First-principles data

## C₁₈H₂₀N₄O₈ (space group P1̄, no. 2)
r²SCAN+rVV10 shifted to the HSE06 gap results
absorption threshold for vertical transitions at α = 1 μm⁻¹: 3.91 eV
calculated absorption onset relative to the band gap: 0.90 eV
absorption threshold for vertical transitions at α = 10 μm⁻¹: 4.19 eV
direct-transition absorption coefficient α(589 nm): 0.00 per μm
ideal solar conversion efficiency of a 0.5 micron thick PV cell without phonon-assisted absorption: 0.5 %

## Ca2MgPoO6 (space group P21/c)
r²SCAN shifted to the HSE06 gap results
absorption threshold for vertical transitions at α = 1 μm⁻¹: 3.50 eV
calculated absorption onset relative to the band gap: 0.21 eV
absorption threshold for vertical transitions at α = 10 μm⁻¹: 3.71 eV
direct-transition absorption coefficient α(589 nm): 0.00 per μm
ideal solar conversion efficiency of a 0.5 micron thick PV cell without phonon-assisted absorption: 1.2 %

## CaSiN₂ (space group Pbca, no. 61)
r²SCAN shifted to the HSE06 gap results
absorption threshold for vertical transitions at α = 1 μm⁻¹: 4.89 eV
calculated absorption onset relative to the band gap: 0.15 eV
absorption threshold for vertical transitions at α = 10 μm⁻¹: 5.09 eV
direct-transition absorption coefficient α(589 nm): 0.00 per μm
ideal solar conversion efficiency of a 0.5 micron thick PV cell without phonon-assisted absorption: 0.0 %

## Na₃Mg₂H₇ (space group I4/mmm, no. 139)
r²SCAN shifted to the HSE06 gap results
absorption threshold for vertical transitions at α = 1 μm⁻¹: 4.52 eV
calculated absorption onset relative to the band gap: 0.31 eV
absorption threshold for vertical transitions at α = 10 μm⁻¹: 5.69 eV
direct-transition absorption coefficient α(589 nm): 0.00 per μm
ideal solar conversion efficiency of a 0.5 micron thick PV cell without phonon-assisted absorption: 0.0 %

## PbNbF₇ (space group P2₁/m, no. 11)
r²SCAN shifted to the HSE06 gap results
absorption threshold for vertical transitions at α = 1 μm⁻¹: 6.01 eV
calculated absorption onset relative to the band gap: 0.16 eV
absorption threshold for vertical transitions at α = 10 μm⁻¹: 6.19 eV
direct-transition absorption coefficient α(589 nm): 0.00 per μm
ideal solar conversion efficiency of a 0.5 micron thick PV cell without phonon-assisted absorption: 0.0 %

## BaH(OH) (space group P4/nmm, no. 129)
r²SCAN shifted to the HSE06 gap results
absorption threshold for vertical transitions at α = 1 μm⁻¹: 3.99 eV
calculated absorption onset relative to the band gap: 0.05 eV
absorption threshold for vertical transitions at α = 10 μm⁻¹: 5.35 eV
direct-transition absorption coefficient α(589 nm): 0.00 per μm
ideal solar conversion efficiency of a 0.5 micron thick PV cell without phonon-assisted absorption: 0.0 %

## KTlSO4 (space group P21/m)
r²SCAN shifted to the HSE06 gap results
absorption threshold for vertical transitions at α = 1 μm⁻¹: 5.93 eV
calculated absorption onset relative to the band gap: 0.05 eV
absorption threshold for vertical transitions at α = 10 μm⁻¹: 6.16 eV
direct-transition absorption coefficient α(589 nm): 0.00 per μm
ideal solar conversion efficiency of a 0.5 micron thick PV cell without phonon-assisted absorption: 0.0 %

## CuP₄S₃Br (space group P1̄, no. 2)
r²SCAN+rVV10 shifted to the HSE06 gap results
absorption threshold for vertical transitions at α = 1 μm⁻¹: 3.12 eV
calculated absorption onset relative to the band gap: 0.19 eV
absorption threshold for vertical transitions at α = 10 μm⁻¹: 3.64 eV
direct-transition absorption coefficient α(589 nm): 0.00 per μm
ideal solar conversion efficiency of a 0.5 micron thick PV cell without phonon-assisted absorption: 3.1 %

## BaZrF6 (space group P21/c)
r²SCAN shifted to the HSE06 gap results
absorption threshold for vertical transitions at α = 1 μm⁻¹: 8.93 eV
calculated absorption onset relative to the band gap: 0.14 eV
absorption threshold for vertical transitions at α = 10 μm⁻¹: 9.11 eV
direct-transition absorption coefficient α(589 nm): 0.00 per μm
ideal solar conversion efficiency of a 0.5 micron thick PV cell without phonon-assisted absorption: 0.0 %

## La₂ZnO₄ (space group C2/m, no. 12)
r²SCAN shifted to the HSE06 gap results
absorption threshold for vertical transitions at α = 1 μm⁻¹: 4.95 eV
calculated absorption onset relative to the band gap: 0.32 eV
absorption threshold for vertical transitions at α = 10 μm⁻¹: 5.87 eV
direct-transition absorption coefficient α(589 nm): 0.00 per μm
ideal solar conversion efficiency of a 0.5 micron thick PV cell without phonon-assisted absorption: 0.0 %

## KLiHg2Br6 (space group R-3)
r²SCAN+rVV10 shifted to the HSE06 gap results
absorption threshold for vertical transitions at α = 1 μm⁻¹: 3.49 eV
calculated absorption onset relative to the band gap: 0.00 eV
absorption threshold for vertical transitions at α = 10 μm⁻¹: 3.89 eV
direct-transition absorption coefficient α(589 nm): 0.00 per μm
ideal solar conversion efficiency of a 0.5 micron thick PV cell without phonon-assisted absorption: 1.3 %

## C₄H₇N₃O₂S (space group P2/c, no. 13)
r²SCAN+rVV10 shifted to the HSE06 gap results
absorption threshold for vertical transitions at α = 1 μm⁻¹: 4.19 eV
calculated absorption onset relative to the band gap: 0.00 eV
absorption threshold for vertical transitions at α = 10 μm⁻¹: 4.23 eV
direct-transition absorption coefficient α(589 nm): 0.00 per μm
ideal solar conversion efficiency of a 0.5 micron thick PV cell without phonon-assisted absorption: 0.0 %

## C₅H₁₄AsF₃O₂P₂ (space group P1̄, no. 2)
r²SCAN+rVV10 shifted to the HSE06 gap results
absorption threshold for vertical transitions at α = 1 μm⁻¹: 6.66 eV
calculated absorption onset relative to the band gap: 0.03 eV
absorption threshold for vertical transitions at α = 10 μm⁻¹: 6.69 eV
direct-transition absorption coefficient α(589 nm): 0.00 per μm
ideal solar conversion efficiency of a 0.5 micron thick PV cell without phonon-assisted absorption: 0.0 %

## Cs2CeP2S7 (space group C2)
r²SCAN+rVV10 shifted to the HSE06 gap results
absorption threshold for vertical transitions at α = 1 μm⁻¹: 4.51 eV
calculated absorption onset relative to the band gap: 1.19 eV
absorption threshold for vertical transitions at α = 10 μm⁻¹: 5.48 eV
direct-transition absorption coefficient α(589 nm): 0.00 per μm
ideal solar conversion efficiency of a 0.5 micron thick PV cell without phonon-assisted absorption: 0.5 %

## C₆H₂N₆O₂ (space group P2₁/c, no. 14)
r²SCAN+rVV10 shifted to the HSE06 gap results
absorption threshold for vertical transitions at α = 1 μm⁻¹: 4.03 eV
calculated absorption onset relative to the band gap: 0.05 eV
absorption threshold for vertical transitions at α = 10 μm⁻¹: 4.22 eV
direct-transition absorption coefficient α(589 nm): 0.00 per μm
ideal solar conversion efficiency of a 0.5 micron thick PV cell without phonon-assisted absorption: 0.0 %

## Na₃Sr₂NpO₆ (space group C2/m, no. 12)
r²SCAN shifted to the HSE06 gap results
absorption threshold for vertical transitions at α = 1 μm⁻¹: 3.28 eV
calculated absorption onset relative to the band gap: 0.16 eV
absorption threshold for vertical transitions at α = 10 μm⁻¹: 5.58 eV
direct-transition absorption coefficient α(589 nm): 0.00 per μm
ideal solar conversion efficiency of a 0.5 micron thick PV cell without phonon-assisted absorption: 1.3 %

## YBi₃Mo₂O₁₂ (space group C2/c, no. 15)
r²SCAN shifted to the HSE06 gap results
absorption threshold for vertical transitions at α = 1 μm⁻¹: 3.99 eV
calculated absorption onset relative to the band gap: 0.06 eV
absorption threshold for vertical transitions at α = 10 μm⁻¹: 4.05 eV
direct-transition absorption coefficient α(589 nm): 0.00 per μm
ideal solar conversion efficiency of a 0.5 micron thick PV cell without phonon-assisted absorption: 0.0 %

## BaCF (space group C2/m)
r²SCAN shifted to the HSE06 gap results
absorption threshold for vertical transitions at α = 1 μm⁻¹: 5.31 eV
calculated absorption onset relative to the band gap: 0.72 eV
absorption threshold for vertical transitions at α = 10 μm⁻¹: 5.54 eV
direct-transition absorption coefficient α(589 nm): 0.00 per μm
ideal solar conversion efficiency of a 0.5 micron thick PV cell without phonon-assisted absorption: 0.0 %

## FrCe(SO4)2 (space group P-3)
r²SCAN+U shifted to the HSE06 gap results
absorption threshold for vertical transitions at α = 1 μm⁻¹: 6.61 eV
calculated absorption onset relative to the band gap: 1.69 eV
absorption threshold for vertical transitions at α = 10 μm⁻¹: 8.26 eV
direct-transition absorption coefficient α(589 nm): 0.00 per μm
ideal solar conversion efficiency of a 0.5 micron thick PV cell without phonon-assisted absorption: 0.0 %

## KIF4 (space group I4/mcm)
r²SCAN shifted to the HSE06 gap results
absorption threshold for vertical transitions at α = 1 μm⁻¹: 4.88 eV
calculated absorption onset relative to the band gap: 0.37 eV
absorption threshold for vertical transitions at α = 10 μm⁻¹: 6.49 eV
direct-transition absorption coefficient α(589 nm): 0.00 per μm
ideal solar conversion efficiency of a 0.5 micron thick PV cell without phonon-assisted absorption: 0.0 %

## Na₂Si₂S₅ (space group Cmcm, no. 63)
r²SCAN shifted to the HSE06 gap results
absorption threshold for vertical transitions at α = 1 μm⁻¹: 4.77 eV
calculated absorption onset relative to the band gap: 0.21 eV
absorption threshold for vertical transitions at α = 10 μm⁻¹: 5.19 eV
direct-transition absorption coefficient α(589 nm): 0.00 per μm
ideal solar conversion efficiency of a 0.5 micron thick PV cell without phonon-assisted absorption: 0.0 %

## CsK₃Zn₂H₈ (space group P3̄m1, no. 164)
r²SCAN shifted to the HSE06 gap results
absorption threshold for vertical transitions at α = 1 μm⁻¹: 3.84 eV
calculated absorption onset relative to the band gap: 0.02 eV
absorption threshold for vertical transitions at α = 10 μm⁻¹: 4.70 eV
direct-transition absorption coefficient α(589 nm): 0.00 per μm
ideal solar conversion efficiency of a 0.5 micron thick PV cell without phonon-assisted absorption: 0.2 %

## Rb₂W₃O₉(TeO₃) (space group P31c, no. 159)
r²SCAN shifted to the HSE06 gap results
absorption threshold for vertical transitions at α = 1 μm⁻¹: 4.21 eV
calculated absorption onset relative to the band gap: 0.09 eV
absorption threshold for vertical transitions at α = 10 μm⁻¹: 4.95 eV
direct-transition absorption coefficient α(589 nm): 0.00 per μm
ideal solar conversion efficiency of a 0.5 micron thick PV cell without phonon-assisted absorption: 0.0 %

## ZnMnO3 (space group C2/m)
r²SCAN+U shifted to the HSE06 gap results
absorption threshold for vertical transitions at α = 1 μm⁻¹: 3.54 eV
calculated absorption onset relative to the band gap: 0.35 eV
absorption threshold for vertical transitions at α = 10 μm⁻¹: 3.70 eV
direct-transition absorption coefficient α(589 nm): 0.00 per μm
ideal solar conversion efficiency of a 0.5 micron thick PV cell without phonon-assisted absorption: 1.0 %

## Bi₆O₅F₈ (space group P1, no. 1)
r²SCAN shifted to the HSE06 gap results
absorption threshold for vertical transitions at α = 1 μm⁻¹: 4.51 eV
calculated absorption onset relative to the band gap: 0.34 eV
absorption threshold for vertical transitions at α = 10 μm⁻¹: 5.26 eV
direct-transition absorption coefficient α(589 nm): 0.00 per μm
ideal solar conversion efficiency of a 0.5 micron thick PV cell without phonon-assisted absorption: 0.0 %

## C₉H₁₂O₃S (space group P2₁, no. 4)
r²SCAN+rVV10 shifted to the HSE06 gap results
absorption threshold for vertical transitions at α = 1 μm⁻¹: 4.77 eV
calculated absorption onset relative to the band gap: 0.09 eV
absorption threshold for vertical transitions at α = 10 μm⁻¹: 4.86 eV
direct-transition absorption coefficient α(589 nm): 0.00 per μm
ideal solar conversion efficiency of a 0.5 micron thick PV cell without phonon-assisted absorption: 0.0 %

## C4H6N4O2 (space group Cmcm)
r²SCAN+rVV10 shifted to the HSE06 gap results
absorption threshold for vertical transitions at α = 1 μm⁻¹: 6.60 eV
calculated absorption onset relative to the band gap: 0.18 eV
absorption threshold for vertical transitions at α = 10 μm⁻¹: 6.87 eV
direct-transition absorption coefficient α(589 nm): 0.00 per μm
ideal solar conversion efficiency of a 0.5 micron thick PV cell without phonon-assisted absorption: 0.0 %

## K₂Cr₃O₁₀ (space group P2₁/c, no. 14)
r²SCAN shifted to the HSE06 gap results
absorption threshold for vertical transitions at α = 1 μm⁻¹: 3.47 eV
calculated absorption onset relative to the band gap: 0.02 eV
absorption threshold for vertical transitions at α = 10 μm⁻¹: 4.06 eV
direct-transition absorption coefficient α(589 nm): 0.00 per μm
ideal solar conversion efficiency of a 0.5 micron thick PV cell without phonon-assisted absorption: 1.1 %

## GdBi₃O₄Cl₄ (space group Pmm2, no. 25)
r²SCAN+rVV10 shifted to the HSE06 gap results
absorption threshold for vertical transitions at α = 1 μm⁻¹: 4.17 eV
calculated absorption onset relative to the band gap: 0.38 eV
absorption threshold for vertical transitions at α = 10 μm⁻¹: 5.07 eV
direct-transition absorption coefficient α(589 nm): 0.00 per μm
ideal solar conversion efficiency of a 0.5 micron thick PV cell without phonon-assisted absorption: 0.0 %

## MgBr2 (space group P-3m1)
r²SCAN+rVV10 shifted to the HSE06 gap results
absorption threshold for vertical transitions at α = 1 μm⁻¹: 5.70 eV
calculated absorption onset relative to the band gap: 0.12 eV
absorption threshold for vertical transitions at α = 10 μm⁻¹: 6.53 eV
direct-transition absorption coefficient α(589 nm): 0.00 per μm
ideal solar conversion efficiency of a 0.5 micron thick PV cell without phonon-assisted absorption: 0.0 %

## Cs₃Li₂Br₅ (space group Imm2, no. 44)
r²SCAN+rVV10 shifted to the HSE06 gap results
absorption threshold for vertical transitions at α = 1 μm⁻¹: 5.83 eV
calculated absorption onset relative to the band gap: 0.22 eV
absorption threshold for vertical transitions at α = 10 μm⁻¹: 6.43 eV
direct-transition absorption coefficient α(589 nm): 0.00 per μm
ideal solar conversion efficiency of a 0.5 micron thick PV cell without phonon-assisted absorption: 0.0 %

## PdGaF₆ (space group P1̄, no. 2)
r²SCAN shifted to the HSE06 gap results
absorption threshold for vertical transitions at α = 1 μm⁻¹: 2.79 eV
calculated absorption onset relative to the band gap: 0.04 eV
absorption threshold for vertical transitions at α = 10 μm⁻¹: 3.93 eV
direct-transition absorption coefficient α(589 nm): 0.00 per μm
ideal solar conversion efficiency of a 0.5 micron thick PV cell without phonon-assisted absorption: 5.3 %